formula & symmetry & system & functional & remark & surface formation energy [J m⁻²] \\
\hline
(1 1 1) KLiTlGaF$_6$ surface & F-43m & another cut & r²SCAN & may be polar & 0.69 \\
(1 1 2) AgCdGaTe$_3$ surface & Cm & - & r2SCAN+rVV10 & - & 0.39 \\
HfMo7 & C2/m & (20-1) surface & r²SCAN & - & 3.07 \\
(1 1 -2) CoPd$_2$Pt$_2$ surface & P2/m & - & r²SCAN & - & 1.61 \\
Ba3SrC6 & P-1 & (100) surface & r2SCAN+rVV10 & - & 0.76 \\
(2-1-11) MgZnBeTe$_3$ surface & P3$_1$ & - & r2SCAN+rVV10 & - & 0.53 \\
(110)-oriented monoclinic ClHoMoO4 surface & C2/m & - & r²SCAN & - & 0.49 \\
PtGaAl & F-43m & (331) surface & r²SCAN & - & 1.31 \\
(1 1 0) CdGa$_2$SiP$_4$ surface & Pmn2$_1$ & - & r2SCAN+rVV10 & - & 0.80 \\
(1 3 1) K$_2$HfTe$_3$ surface & C2/m & - & r2SCAN+rVV10 & - & 0.29 \\
(0 1 0) LiCa$_7$Mg$_{16}$F$_{48}$ surface & P1 & - & r²SCAN & may be polar & 0.70 \\
(1 1 0) thortveitite-type Mg$_2$As$_2$O$_7$ surface & - & - & r²SCAN & - & 0.61 \\
(1 0 0) BiIn$_2$O$_3$ClF$_2$ surface & Pbcm & - & r2SCAN+rVV10 & - & 0.21 \\
Ca3Ga3SbSi2O14 & P321 & (11-21) surface & r²SCAN & may be polar & 1.25 \\
(1 3 -3) Mg$_2$CdTe$_3$ surface & Cc & - & r²SCAN & - & 0.35 \\
(0 1 0) YSi$_3$ surface & Cmcm & - & r2SCAN+rVV10 & - & 1.14 \\
(0001) TlPbSbO$_6$ surface & P312 & - & r²SCAN & - & 0.69 \\
(0001) YTh$_2$ surface & P6/mmm & - & r²SCAN & - & 1.27 \\
PaIrSi & F-43m & (210) surface & r²SCAN & may be polar & 1.49 \\
(10-12) Zn$_2$ScGaO$_5$ surface & P6$_3$/mmc & - & r²SCAN & - & 1.39 \\
(0001) MoB$_2$S$_4$ surface & R3 & - & r2SCAN+rVV10 & - & 0.14 \\
Sr2CaAlO4F & Ima2 & (101) surface & r²SCAN & - & 1.00 \\
(1 0 0) TaNb$_2$O$_3$ surface & P4/mmm & - & r²SCAN & - & 1.73 \\
(0 0 1) Ta$_2$Ag surface & C2/m & - & r²SCAN & - & 0.88 \\
(10-11) BaPdPt$_2$ surface & R-3m & - & GGA-PBEsol & - & 1.24 \\
(2 1 3) Cs$_3$In$_2$AlTe$_6$ surface & I4/mcm & - & r2SCAN+rVV10 & - & 0.31 \\
(2 0 -1) GdAl$_{23}$TiSi$_5$O$_{48}$ surface & Pm & - & r²SCAN & - & 1.30 \\
Na3La8CuNb4O24 & P-1 & (011) surface & r²SCAN & - & 0.98 \\
Heusler MgNi2In & Fm-3m & (110) surface, no spin & r²SCAN & - & 1.25 \\
(10-11) Ca$_3$TeSe$_2$ surface & P6$_3$/mmc & - & r2SCAN+rVV10 & may be polar & 0.82 \\
CsRb(SH)(SeH) & Pm & (1 0 0) face & r2SCAN+rVV10 & - & 0.17 \\
(0001) YAl$_3$C$_3$ surface & P-31m & - & r²SCAN & - & 1.31 \\